- zinc-blende InP (F-43m), vacancy of In next to interstitial H, charge -1, spin 1/2, about Cs symmetry, nucleus: P with 4 In at 2.56 to 2.57 Å, 4.05 Å from the atom with the most spin: DD-PBE0 on HSE06 geometries (remark: the isotropic part lacks core polarization) ³¹P isotropic hyperfine interaction a_iso 25.0 MHz, ³¹P anisotropic hyperfine coupling constant b (A∥ = a + 2b) 16.2 MHz
- zinc-blende GaP (F-43m), Si on Ga's site next to a vacancy of Ga, charge +1, spin 3/2, about Cs symmetry, nucleus: P with 1 Si at 2.26 Å and 2 Ga at 2.40 Å, 3.87 Å from the atom with the most spin: r2SCAN on HSE06 geometries (remark: the ground state is unsure; the isotropic part lacks core polarization) ³¹P isotropic hyperfine interaction a_iso 188 MHz, ³¹P anisotropic hyperfine coupling constant b (A∥ = a + 2b) 28.1 MHz